{"formula": "Au2B3", "sg": "P63/mmc", "xc": "DFT-PBE", "remark": "doubtful", "DOS within ~0.2 eV of EF [states/eV per atom]": 0.305}
{"formula": "Co3Pt", "sg": "Pm-3m", "case": "at 10 GPa", "xc": "DFT (LDA)", "DOS within ~0.2 eV of EF [states/eV per atom]": 1.288, "⟨vF⟩ [10⁵ m/s]": 3.249, "spin polarization ratio near the Fermi energy [%]": -46.29, "largest local spin magnetic moment μ_spin [μ_B]": 1.598}
{"formula": "Co₃Fe₄Ni", "sg": "Cmmm, #65", "case": "+0.75% uniaxial strain parallel to [010]", "xc": "DFT-PBE", "DOS within ~0.2 eV of EF [states/eV per atom]": 1.031, "spin polarization ratio near the Fermi energy [%]": -70.69, "largest local spin magnetic moment μ_spin [μ_B]": 2.762, "strain energy Es [meV per atom]": 0.164, "tension-positive uniaxial stress [GPa]": 0.581}
{"formula": "ScY", "sg": "P6̄m2, #187", "xc": "DFT-PBE", "DOS within ~0.2 eV of EF [states/eV per atom]": 1.855, "⟨vF⟩ [10⁵ m/s]": 2.633}